Calculated properties

DFT-HSE06 run on β-Ga2O3 (C2/m), S on O's site next to a vacancy of O, charge +1, spin 1/2, on the O site with 3 Ga at a mean 1.91 Å and the O site with 3 Ga at a mean 1.91 Å, about C1 symmetry, nucleus: O with 3 Ga at 1.84 to 1.95 Å, 1.85 Å from the atom with the most spin (remark: this charge is never the stable one) finished: atomic p spin population ρp (PAW sphere) = 0.032 electrons
DFT-HSE06 run on corundum (alumina), Zn_Al-La_Al pair, charge 0, spin 1/2, about C1 symmetry, nucleus: O with 3 Al at 1.85 to 1.97 Å, with the most spin finished: atomic p spin population ρp (PAW sphere) = 0.473 electrons
DFT-HSE06 run on h-boron nitride, N_B-Mg_B pair, at the measured lattice, charge +2, spin 1/2, about C1 symmetry, nucleus: N with 2 B at 1.39 to 1.42 Å and 1 Mg at 1.94 Å, 2.66 Å from the atom with the most spin finished: atomic p spin population ρp (PAW sphere) = 0.119 electrons
DFT-HSE06 run on o-hafnium oxide (Pca21, orthorhombic), V_O-Zr_Hf pair, charge -1, spin 1/2, on the O site with 4 Hf at a mean 2.18 Å, about C1 symmetry, nucleus: O with 3 Hf at 2.02 to 2.17 Å, 5.48 Å from the atom with the most spin (remark: the electron may be partly the host's own) finished: atomic p spin population ρp (PAW sphere) = 0.003 electrons
DFT-HSE06 run on cubic yttrium oxide (Ia-3, cubic), point defect Co_Y, charge +2, spin 3, on the Y site with 6 O at a mean 2.28 Å, about C1 symmetry, nucleus: O with 1 Co at 1.84 Å and 3 Y at 2.45 to 2.64 Å, 1.84 Å from the atom with the most spin (remark: a lower, rearranged state exists) finished: atomic p spin population ρp (PAW sphere) = 0.414 electrons